r2SCAN on HSE06 geometries gives a complex of a boron-site vacancy and an oxygen atom occupying a nitrogen lattice site in zinc-blende BN (charge 0, spin 1, about C3v symmetry, nucleus: B with 4 N at 1.56 Å, 2.89 Å from the atom with the most spin, mean of 3 alike) a ¹¹B nuclear quadrupole coupling eQV_zz/h of -0.04 MHz and a spin density integrated over the atom's Voronoi cell of -0.002 electrons.